Simulation summary

gaseous Zn(allyl)2⁻, doublet, anion of: bis(allyl)zinc; ωB97X-D3(BJ); zero-point energy 3.728 eV
gaseous NbF4(OiPr), name: tetrafluoro(isopropoxo)niobium; ωB97X-D3(BJ); zero-point energy 2.942 eV
gaseous InMe2(iPr-amd)⁻, doublet, rearranged, anion of: (N,N'-diisopropylacetamidinato)dimethylindium; ωB97X-D3(BJ) (remark: the ion is at best metastable); zero-point energy 8.543 eV
gaseous Ti(OtBu)4⁻, doublet, anion of: tetrakis(tert-butoxo)titanium; ωB97X-D3(BJ); zero-point energy 13.676 eV